methylated a-SiO<sub>2</sub> representing SiOCH, with surface densities of 2.8 nm⁻² for Si-CH<sub>3</sub> and 1.4 nm⁻² for OH, dichlorobis(cyclopentadienyl)hafnium adsorbed, surface cell area 1.45 nm², p = 10 Pa
functional: transition-state theory on rev-vdW-DF2//r2SCAN+rVV10
remark: not checked against measurements; one patch of a glass that a learned potential made; the slab may have a lower form
log10 of the equilibrium fractional coverage by the intact molecule, ignoring reactions (250 °C): -7.4

TiN(100) (clean surface), H2 adsorbed on a full inhibitor layer of ethanol (bound by EtOH → C2H5O* + ½ H2; 6.7 per nm²), surface cell area 1.78 nm², p = 10 Pa
functional: transition-state theory on rev-vdW-DF2//r2SCAN+rVV10
remark: r2SCAN+rVV10 missed its lab check on layers' densities and losses
log10 of the equilibrium fractional coverage by the intact molecule, ignoring reactions (250 °C): -11.3

bare Co(0001), HfCl4 adsorbed on a full inhibitor layer of (dimethylamino)trimethylsilane (bound by SiMe3(NMe2) → SiC5H14N* + ½ H2; 2.0 per nm²), less one molecule per cell,, 1.47 nm² cell, gas at 10 Pa
functional: transition-state theory on r2SCAN+rVV10
remark: not checked against measurements; with estimated vibrations
log10 of the equilibrium fractional coverage by the intact molecule, ignoring reactions (250 °C): 0.0

Ru (0001), bare, pentakis(dimethylamido)tantalum adsorbed on a full inhibitor layer of (dimethylamino)trimethylsilane (bound by SiMe3(NMe2) → SiC5H14N* + ½ H2; 1.9 per nm²), less one molecule per cell,, surface cell area 1.57 nm², p = 10 Pa
functional: transition-state theory on r2SCAN+rVV10
remark: not checked against measurements; with estimated vibrations
log10 of the equilibrium fractional coverage by the intact molecule, ignoring reactions (250 °C): -2.6

amorphous Si<sub>3</sub>N<sub>4</sub> surface with 4.3 NH<sub>2</sub> and 4.3 NH groups per nm² after MoOF<sub>4</sub> reacts with N-H* to form N-MoOF<sub>3</sub>* and release HF, H2 adsorbed, surface cell area 1.16 nm², p = 10 Pa
functional: transition-state theory on optB88-vdW//r2SCAN+rVV10
remark: not checked against measurements; one patch of a glass that a learned potential made; the slab has a lower form
log10 of the equilibrium fractional coverage by the intact molecule, ignoring reactions (250 °C): -7.6

W (110), bare, (cyclopentadienyl)tris(dimethylamido)hafnium adsorbed on a full inhibitor layer of butanoic acid (bound by nPrCOOH → C4H7O* + O* + ½ H2; 4.0 per nm²), surface cell area 1.48 nm², p = 10 Pa
functional: transition-state theory on rev-vdW-DF2//r2SCAN+rVV10
remark: not checked against measurements; with estimated vibrations
log10 of the equilibrium fractional coverage by the intact molecule, ignoring reactions (250 °C): -7.7

hydroxylated m-ZrO<sub>2</sub>(-111) surface (4.5 bridging OH/nm²), MoO2Cl2 adsorbed on a full inhibitor layer of bis(dimethylamino)dimethylsilane (bound by SiMe2(NMe2)2 + H* → SiC4H12N* + C2H7N; 2.3 per nm²), surface cell area 1.33 nm², p = 10 Pa
functional: transition-state theory on r2SCAN+rVV10
remark: not checked against measurements; the reference layer relaxed to a lower form; with estimated vibrations
log10 of the equilibrium fractional coverage by the intact molecule, ignoring reactions (400 °C): -10.7

Mo (110), bare, trimethylgallium adsorbed on a full inhibitor layer of (dimethylamino)trimethylsilane (bound by SiMe3(NMe2) → SiC5H14N* + ½ H2; 2.0 per nm²), less one molecule per cell,, surface cell area 1.54 nm², p = 10 Pa
functional: transition-state theory on rev-vdW-DF2//r2SCAN+rVV10
remark: not checked against measurements; with estimated vibrations
log10 of the equilibrium fractional coverage by the intact molecule, ignoring reactions (250 °C): 0.0

OH-covered wurtzite CoO(0001) (5.7 bridging OH/nm²) as a model for the native oxide on Co, bis(ethylcyclopentadienyl)ruthenium adsorbed on a full inhibitor layer of butanethiol (bound by BuSH + OH* → C4H9S* + H2O; 5.7 per nm²), surface cell area 1.40 nm², p = 10 Pa
functional: transition-state theory on r2SCAN+rVV10
remark: not checked against measurements; with estimated vibrations
log10 of the equilibrium fractional coverage by the intact molecule, ignoring reactions (250 °C): -10.2

bare Cu(111), (tert-butyl)(dimethylamino)dimethylsilane adsorbed, 0.88 nm² cell, gas at 10 Pa
functional: transition-state theory on rev-vdW-DF2//r2SCAN+rVV10
remark: this method missed its lab check on desorption
log10 of the equilibrium fractional coverage by the intact molecule, ignoring reactions (250 °C): -7.0

amorphous MoO3 with 4.1 OH per nm² (a model of molybdenum's native oxide), tetrakis(dimethylamido)hafnium adsorbed on a full inhibitor layer of butanethiol (bound by BuSH + OH* → C4H9S* + H2O; 4.1 per nm²), less one molecule per cell,, 1.46 nm² cell, gas at 10 Pa
functional: transition-state theory on rev-vdW-DF2//r2SCAN+rVV10
remark: not checked against measurements; one patch of a glass that a learned potential made; with estimated vibrations
log10 of the equilibrium fractional coverage by the intact molecule, ignoring reactions (250 °C): -7.7

amorphous Al<sub>2</sub>O<sub>3</sub> film surface with an areal OH density of 7.2/nm², HfI4 adsorbed, surface cell area 1.11 nm², p = 10 Pa
functional: transition-state theory on ωB97M-V//r2SCAN+rVV10
remark: not checked against measurements; includes a surface proton's move; one patch of a glass that a learned potential made; the slab has a lower form
log10 of the equilibrium fractional coverage by the intact molecule, ignoring reactions (250 °C): 0.0

amorphous Ta<sub>2</sub>O<sub>5</sub> film surface with an areal OH density of 4.7/nm², RuO4 adsorbed, surface cell area 1.27 nm², p = 10 Pa
functional: transition-state theory on rev-vdW-DF2//r2SCAN+rVV10
remark: not checked against measurements; one patch of a glass that a learned potential made; the slab has a lower form
log10 of the equilibrium fractional coverage by the intact molecule, ignoring reactions (250 °C): -7.5

Si(100)-(2×1), with one H on each dimer atom, butanal adsorbed, 1.18 nm² cell, gas at 10 Pa
functional: transition-state theory on r2SCAN+rVV10
remark: not checked against measurements
log10 of the equilibrium fractional coverage by the intact molecule, ignoring reactions (250 °C): -9.6

amorphous HfO<sub>2</sub> film surface with an areal OH density of 6.7/nm², trimethoxy(propyl)silane adsorbed, surface cell area 1.19 nm², p = 10 Pa
functional: transition-state theory on HSE06-D3(BJ)//r2SCAN+rVV10
remark: not checked against measurements; one patch of a glass that a learned potential made
log10 of the equilibrium fractional coverage by the intact molecule, ignoring reactions (250 °C): -1.9

amorphous WO<sub>3</sub> slab with a surface OH density of 4.1 per nm², modeling the native oxide on tungsten, bis(ethylcyclopentadienyl)ruthenium adsorbed on a full inhibitor layer of (dimethylamino)trimethylsilane (bound by SiMe3(NMe2) + H* → SiC3H9* + C2H7N; 2.7 per nm²), surface cell area 1.46 nm², p = 10 Pa
functional: transition-state theory on optB88-vdW//r2SCAN+rVV10
remark: not checked against measurements; one patch of a glass that a learned potential made; with estimated vibrations
log10 of the equilibrium fractional coverage by the intact molecule, ignoring reactions (250 °C): -6.7

AlN(0001) with θ(NH<sub>2</sub>) = 0.75 and θ(NH<sub>3</sub>) = 0.25 per top-layer Al atom, dichlorobis(cyclopentadienyl)hafnium adsorbed, surface cell area 1.00 nm², p = 10 Pa
functional: transition-state theory on rev-vdW-DF2//r2SCAN+rVV10
remark: not checked against measurements; the polar slab has an unscreened field
log10 of the equilibrium fractional coverage by the intact molecule, ignoring reactions (250 °C): -8.3

bare Pt(111), MoCl5 adsorbed on a full inhibitor layer of aniline (bound by aniline → aniline*; 1.8 per nm²), less one molecule per cell,, 1.67 nm² cell, gas at 10 Pa
functional: transition-state theory on optB88-vdW//r2SCAN+rVV10
remark: not checked against measurements; with estimated vibrations
log10 of the equilibrium fractional coverage by the intact molecule, ignoring reactions (400 °C): 0.0

amorphous TiO2 with 4.1 OH per nm², carrying the product of O-H* + Ru(tmm)(CO)3 → O-Ru(CO)3(tmm·H)*, H2 adsorbed, 1.46 nm² cell, gas at 10 Pa
functional: transition-state theory on HSE06-D3(BJ)//r2SCAN+rVV10
remark: not checked against measurements; one patch of a glass that a learned potential made
log10 of the equilibrium fractional coverage by the intact molecule, ignoring reactions (250 °C): -8.5

clean CoSi<sub>2</sub>(111) terminated by a Si-Co-Si trilayer, MoO2Cl2 adsorbed, surface cell area 1.10 nm², p = 10 Pa
functional: transition-state theory on rev-vdW-DF2//r2SCAN+rVV10
remark: not checked against measurements; the adsorbed molecule has a nearly broken bond
log10 of the equilibrium fractional coverage by the intact molecule, ignoring reactions (250 °C): 0.0